Formula & Symmetry & Case & Method & Remark & Result \\
\hline
orthorhombic intermetallic AgCuAl & Imm2 & (010) face, 7.9 Å thick layer & PET-OMat-S (machine-learned potential) & - & surface formation energy 1.28 J/m² \\
orthorhombic Pt$_2$GeSi & Pmc2$_1$ & (010) face, 18.3 Å thick layer & GGA-PBE & - & surface formation energy 1.59 J/m² \\
monoclinic indium gallium aluminum arsenide In$_2$GaAl$_3$As$_6$ & C2/m & Ge incorporated on the In sublattice, 1 out of 6 & DFT-LDA & - & unit-cell edge length a 14.26 Å; b-axis lattice constant 3.739 Å; unit-cell parameter c 9.037 Å; ⟨d⟩ from the doped site to its 8 NNs 2.836 Å; ΔV/V (per-atom volumes) -0.702 % \\
MoP & P3m1 & S substituting for P, 1 in 18 & r²SCAN & - & substitution energy 0.48 eV \\
In2PAs & R3m & (11-20) surface, 10.6 Å film & GGA-PBEsol & - & surface formation energy 0.60 J/m² \\
orthorhombic potassium tin chloride KSn$_2$Cl$_5$ & Fmmm & neutral missing Cl atom (4-fold site), 32-atom supercell, elemental reference states & PET-OMat-S (machine-learned potential) & doubtful & ΔE$_f$ 2.93 eV \\
orthorhombic tantalum niobium silicide Ta$_2$NbSi$_6$ & C222 & (001) face, 6.6 Å thick layer & GGA-PBEsol & - & vacuum work function 4.27 eV \\
tetragonal Mg$_4$P$_2$Se & P4/mmm & Ag incorporated on the Mg sublattice (next to 2 P and 2 Se), 1 out of 16 & GGA-PBEsol & doubtful: it includes the strain energy of another functional's geometry & substitution energy 1.68 eV \\
GeSiO4 & C2221 & neutral Si vacancy, 24-atom cell & GGA-PBE & - & net spin magnetisation per cell 4 μB \\
ilmenite CdTiO3 & R-3 & (10-11) surface, 17.3 Å film & r²SCAN & - & EA 3.12 eV \\
face-centered cubic palladium & - & substitutional Ru, 1 out of 27 & GGA-PBEsol & - & unit-cell edge length a 3.873 Å; ⟨d⟩ from the doped site to its 12 NNs 2.716 Å; ΔV/V (per-atom volumes) -0.288 % \\
tetragonal WSi2 & I4/mmm & In substituting for Si, 1 in 18 & GGA-PBE & doubtful & density of electronic states g(E) within roughly 0.4 eV on either side of the Fermi level 0.183 states/eV per atom \\